{"formula": "Pt₃RuNb₄", "sg": "Pmmm, No. 47", "xc": "DFT (r2SCAN)", "mean interband ε2 from 800 to 2500 nm": 30}
{"formula": "Rh₃Ru₃Ta₂", "sg": "Pmmm, No. 47", "xc": "DFT (r2SCAN)", "mean interband ε2 from 800 to 2500 nm": 41}